{"formula": "Hf₅ZrRh₄Cu₂", "sg": "I4/mmm, no. 139", "xc": "LDA", "calculated band gap [eV]": 0.00}
{"formula": "CoNiCu", "sg": "I4mm", "xc": "GGA-PBEsol", "calculated band gap [eV]": 0.00}
{"formula": "K₄SSe", "sg": "R3̄m, no. 166", "xc": "LDA", "calculated band gap [eV]": 2.02}
{"formula": "K₂Ca₂BiAs", "sg": "P4mm, no. 99", "case": "(001)-plane biaxial strain: -0.75%", "xc": "SevenNet-0 (machine-learned potential)", "strain energy per atom [meV/atom]": 0.384, "mean in-plane stress (negative in compression) [GPa]": -0.212}